{"formula": "Ca2Cu9Au", "sg": "Pmmm", "xc": "DFT-r2SCAN", "calculated density [g/cm3]": 7.70, "ΔE vs. competing phases [meV per atom]": 21, "cohesive energy of the solid [eV/atom]": 3.73, "DOS at the Fermi level [per eV per atom]": 0.38}